Computed values

Calculations on Be-doped GaP (F-43m, 7.7×10²⁰ cm⁻³, 3.12% of Ga sites substituted) (periodically doped with neutral impurities, r2SCAN cell parameters from before doping, excluding SOC) with HSE06 on r2SCAN geometries (remark: not checked against measurements) yield a shift of the valence band maximum on doping, referenced to the host atomic cores of 0.080 eV, a fraction of spectral weight preserved at the valence band edge of 99 %, a Be contribution to the valence band maximum of 0.6 %, a change in CBM energy due to doping, with the host atom cores as reference of 0.058 eV, an unfolded spectral weight of the conduction band minimum of 99 % and a fraction of the conduction band edge state on beryllium of 0.6 %. Calculations on β-phase Ga2O3 (C2/m) at a doping level of 1.6×10²¹ cm⁻³ (Re substituting for 4.17% of the Ga atoms) (neutral dopant in a periodic supercell, site coordinated by 6 O, undoped r2SCAN lattice parameters, Cs site symmetry, without SOC) with HSE06 on r2SCAN geometries (remark: not checked against measurements) yield a shift of the valence band maximum on doping, referenced to the host atomic cores of -0.034 eV, a fraction of spectral weight preserved at the valence band edge of 98 %, a Re contribution to the valence band maximum of 0.1 %, an energy of the minority-spin valence band edge relative to the majority-spin edge of 0.038 eV, a change in CBM energy due to doping, with the host atom cores as reference of 0.123 eV and an unfolded spectral weight of the conduction band minimum of 85 %.